DFT results

formula  space group  functional  result
CmTeCl  P4/nmm, no. 129  r²SCAN+rVV10  electron DOS effective mass 0.24 m_0; effective density of states in the conduction band at room temperature 2.9e+18 per cm³; ΔE to next CB (same spin) 1.24 eV; separation between Ec↑ and Ec↓ 0.41 eV; effective hole mass 0.37 m_0; density of states effective mass of holes 0.73 m_0
cerium cadmium bromide CeCdBr6  C2/m, no. 12  r²SCAN+rVV10  electron DOS effective mass 43 m_0; effective density of states in the conduction band at room temperature 7e+21 per cm³; ΔE to next CB 0.09 eV; effective hole mass 2.5 m_0; intralayer hole effective mass 2.3 m_0; density of states effective mass of holes 4.1 m_0
lanthanum uranium oxide La2UO6  Immm, no. 71  DFT-r2SCAN  electron DOS effective mass 13 m_0; effective density of states in the conduction band at room temperature 1.2e+21 per cm³; ΔE to next CB 0.39 eV; effective hole mass 2.3 m_0; density of states effective mass of holes 7.6 m_0; effective density of states for holes at room temperature 5.2e+20 per cm³
thallium lead dysprosium bromide TlPbDyBr6  P-31c, no. 163  r²SCAN+rVV10  electron DOS effective mass 2.7 m_0; effective density of states in the conduction band at room temperature 1.1e+20 per cm³; ΔE to next CB 0.00 eV; effective hole mass 1.1 m_0; density of states effective mass of holes 1.1 m_0; effective density of states for holes at room temperature 2.7e+19 per cm³
magnesium manganese vanadium oxide MgMn2V4O12  C2, no. 5  r²SCAN+U  electron DOS effective mass 9.5 m_0; effective density of states in the conduction band at room temperature 7.3e+20 per cm³; ΔE to next CB (same spin) 0.06 eV; effective hole mass 5.4 m_0; density of states effective mass of holes 5.2 m_0; effective density of states for holes at room temperature 2.9e+20 per cm³
CsZnPuCl6  P312  r²SCAN+rVV10  electron DOS effective mass 12 m_0; effective density of states in the conduction band at room temperature 1e+21 per cm³; ΔE to next CB (same spin) 0.01 eV; separation between Ec↑ and Ec↓ 1.55 eV; density of states effective mass of holes 23 m_0; effective density of states for holes at room temperature 2.7e+21 per cm³
Rb2CeCl8  C2/m  r²SCAN+rVV10  electron DOS effective mass 35 m_0; effective density of states in the conduction band at room temperature 5.3e+21 per cm³; ΔE to next CB 0.16 eV; effective hole mass 4.7 m_0; density of states effective mass of holes 4.6 m_0; effective density of states for holes at room temperature 2.5e+20 per cm³
PbMoB2O6  R-3, no. 148  r²SCAN+U  electron DOS effective mass 3.0 m_0; effective density of states in the conduction band at room temperature 1.3e+20 per cm³; ΔE to next CB (same spin) 3.11 eV; separation between Ec↑ and Ec↓ 1.19 eV; effective hole mass 1.8 m_0; density of states effective mass of holes 4.3 m_0
potassium iron selenide KFeSe2  C2/c, no. 15  r²SCAN+rVV10  electron DOS effective mass 4.3 m_0; effective density of states in the conduction band at room temperature 2.3e+20 per cm³; ΔE to next CB (same spin) 0.02 eV; effective hole mass 1.1 m_0; density of states effective mass of holes 1.9 m_0; effective density of states for holes at room temperature 6.7e+19 per cm³
LiSeH  Ama2, no. 40  DFT-r2SCAN  electron DOS effective mass 0.47 m_0; effective density of states in the conduction band at room temperature 8e+18 per cm³; ΔE to next CB 0.27 eV; effective hole mass 0.90 m_0; density of states effective mass of holes 1.1 m_0; effective density of states for holes at room temperature 2.7e+19 per cm³
CuAuF5  P-1  DFT-r2SCAN  electron DOS effective mass 3.9 m_0; effective density of states in the conduction band at room temperature 1.9e+20 per cm³; ΔE to next CB (same spin) 0.65 eV; effective hole mass 9.9 m_0; density of states effective mass of holes 15 m_0; effective density of states for holes at room temperature 1.4e+21 per cm³
potassium lead protactinium sulfide K3Pb2PaS6  C2/m, no. 12  r²SCAN+rVV10  electron DOS effective mass 19 m_0; effective density of states in the conduction band at room temperature 2.1e+21 per cm³; ΔE to next CB 0.12 eV; effective hole mass 1.0 m_0; density of states effective mass of holes 2.8 m_0; effective density of states for holes at room temperature 1.2e+20 per cm³
rhombohedral LaGaO3  R-3c  DFT-r2SCAN  electron DOS effective mass 0.49 m_0; effective density of states in the conduction band at room temperature 8.7e+18 per cm³; ΔE to next CB 0.40 eV; effective hole mass 1.5 m_0; density of states effective mass of holes 7.7 m_0; effective density of states for holes at room temperature 5.4e+20 per cm³
cesium antimonide CsSb2  C2/m, no. 12  r²SCAN+rVV10  electron DOS effective mass 0.79 m_0; effective density of states in the conduction band at room temperature 1.7e+19 per cm³; ΔE to next CB 0.34 eV; effective hole mass 0.98 m_0; density of states effective mass of holes 1.2 m_0; effective density of states for holes at room temperature 3.3e+19 per cm³
KTl2TmCl6  R-3  r²SCAN+rVV10  electron DOS effective mass 0.81 m_0; effective density of states in the conduction band at room temperature 1.8e+19 per cm³; ΔE to next CB 0.66 eV; effective hole mass 3.8 m_0; density of states effective mass of holes 4.3 m_0; effective density of states for holes at room temperature 2.2e+20 per cm³
CsK2AgO2  I4/mmm  r²SCAN+rVV10  electron DOS effective mass 3.4 m_0; effective density of states in the conduction band at room temperature 1.6e+20 per cm³; ΔE to next CB 1.45 eV; effective hole mass 3.4 m_0; density of states effective mass of holes 5.9 m_0; effective density of states for holes at room temperature 3.6e+20 per cm³
sodium manganese chloride Na3MnCl6  P21/c, no. 14  r²SCAN+U  electron DOS effective mass 9.4 m_0; effective density of states in the conduction band at room temperature 7.2e+20 per cm³; ΔE to next CB (same spin) 0.00 eV; separation between Ec↑ and Ec↓ 2.61 eV; effective hole mass 9.6 m_0; density of states effective mass of holes 7.7 m_0
AlLi4SbO6  C2, no. 5  DFT-r2SCAN  electron DOS effective mass 0.65 m_0; effective density of states in the conduction band at room temperature 1.3e+19 per cm³; ΔE to next CB 2.93 eV; effective hole mass 2.3 m_0; density of states effective mass of holes 3.3 m_0; effective density of states for holes at room temperature 1.5e+20 per cm³
terlinguaite (Hg2OCl)  -  DFT-r2SCAN  electron DOS effective mass 2.5 m_0; effective density of states in the conduction band at room temperature 1e+20 per cm³; ΔE to next CB 0.14 eV; effective hole mass 1.3 m_0; density of states effective mass of holes 2.3 m_0; effective density of states for holes at room temperature 8.5e+19 per cm³
silver chromium sulfide AgCr5S8  P21/m, no. 11  DFT-r2SCAN  electron DOS effective mass 3.0 m_0; effective density of states in the conduction band at room temperature 1.3e+20 per cm³; ΔE to next CB (same spin) 0.04 eV; effective hole mass 2.3 m_0; density of states effective mass of holes 2.8 m_0; effective density of states for holes at room temperature 1.2e+20 per cm³
cesium thallium gallium fluoride CsTl2GaF6  R-3m, no. 166  DFT-r2SCAN  electron DOS effective mass 1.3 m_0; effective density of states in the conduction band at room temperature 3.9e+19 per cm³; ΔE to next CB 0.71 eV; effective hole mass 2.7 m_0; density of states effective mass of holes 15 m_0; effective density of states for holes at room temperature 1.4e+21 per cm³
CaMn2P4O14  P1, no. 1  r²SCAN+U  electron DOS effective mass 5.2 m_0; effective density of states in the conduction band at room temperature 3e+20 per cm³; ΔE to next CB (same spin) 0.45 eV; separation between Ec↑ and Ec↓ 2.01 eV; effective hole mass 7.2 m_0; density of states effective mass of holes 7.0 m_0
calcium niobium oxide Ca4Nb2O9  P21/c, no. 14  DFT-r2SCAN  electron DOS effective mass 1.6 m_0; effective density of states in the conduction band at room temperature 5e+19 per cm³; ΔE to next CB 0.01 eV; effective hole mass 9.0 m_0; density of states effective mass of holes 12 m_0; effective density of states for holes at room temperature 1e+21 per cm³
rubidium thiocyanate  Pnma, no. 62  r²SCAN+rVV10  electron DOS effective mass 0.68 m_0; effective density of states in the conduction band at room temperature 1.4e+19 per cm³; ΔE to next CB 0.23 eV; effective hole mass 4.6 m_0; density of states effective mass of holes 9.0 m_0; effective density of states for holes at room temperature 6.8e+20 per cm³
francium copper nickel fluoride Fr2Cu3NiF10  P-1, no. 2  r²SCAN+U  electron DOS effective mass 4.9 m_0; effective density of states in the conduction band at room temperature 2.7e+20 per cm³; ΔE to next CB (same spin) 0.12 eV; separation between Ec↑ and Ec↓ 2.55 eV; effective hole mass 11 m_0; density of states effective mass of holes 7.8 m_0
Ca3GeTe4  Pmn21, no. 31  r²SCAN+rVV10  electron DOS effective mass 1.0 m_0; effective density of states in the conduction band at room temperature 2.5e+19 per cm³; ΔE to next CB 0.00 eV; effective hole mass 0.75 m_0; density of states effective mass of holes 2.0 m_0; effective density of states for holes at room temperature 6.9e+19 per cm³
B3N3Cl6  R3, no. 146  r²SCAN+rVV10  electron DOS effective mass 2.2 m_0; effective density of states in the conduction band at room temperature 8.4e+19 per cm³; ΔE to next CB 1.85 eV; effective hole mass 2.5 m_0; density of states effective mass of holes 3.9 m_0; effective density of states for holes at room temperature 1.9e+20 per cm³
Ba4As2O  I4mm  r²SCAN+rVV10  electron DOS effective mass 0.33 m_0; effective density of states in the conduction band at room temperature 4.8e+18 per cm³; ΔE to next CB 0.44 eV; effective hole mass 0.43 m_0; density of states effective mass of holes 0.91 m_0; effective density of states for holes at room temperature 2.2e+19 per cm³
intermetallic Rb4AgAuBi2  C2/m, no. 12  r²SCAN+rVV10  electron DOS effective mass 0.23 m_0; effective density of states in the conduction band at room temperature 2.8e+18 per cm³; ΔE to next CB 0.14 eV; effective hole mass 2.6 m_0; density of states effective mass of holes 6.2 m_0; effective density of states for holes at room temperature 3.8e+20 per cm³
Sr2CoP2O8  P21/c, no. 14  r²SCAN+U  electron DOS effective mass 23 m_0; effective density of states in the conduction band at room temperature 2.7e+21 per cm³; ΔE to next CB (same spin) 0.00 eV; separation between Ec↑ and Ec↓ 0.01 eV; density of states effective mass of holes 14 m_0; effective density of states for holes at room temperature 1.3e+21 per cm³
BaGeMoO5  C2/c, no. 15  r²SCAN+U  electron DOS effective mass 6.4 m_0; effective density of states in the conduction band at room temperature 4e+20 per cm³; ΔE to next CB (same spin) 0.00 eV; effective hole mass 0.57 m_0; density of states effective mass of holes 5.1 m_0; effective density of states for holes at room temperature 2.9e+20 per cm³
BaMn2O4  P21/m  r²SCAN+U  electron DOS effective mass 7.4 m_0; effective density of states in the conduction band at room temperature 5.1e+20 per cm³; ΔE to next CB (same spin) 0.01 eV; effective hole mass 1.1 m_0; density of states effective mass of holes 2.7 m_0; effective density of states for holes at room temperature 1.1e+20 per cm³